DFT (PBEsol) run on Ba2PbSnO6 (P4/mmm), -0.75% biaxial strain in the (001) plane finished: out-of-plane strain normal to (001) = 0.418 %
DFT (PBEsol) run on Zn2SnGeO6 (R3, rhombohedral) finished: electron effective mass m* = 0.19 m₀
PBE0@PBE run on HfZrSiGeO8 (I-4, tetragonal), strained +2.25% in shear between [110] and [001] finished: calculated band gap = 6.9 eV
DFT-LDA run on RbAg2SbTe4 (I-42m) (remark: doubtful) finished: electronic density of states near the Fermi level (within about 0.2 eV) = 0.174 states/eV per atom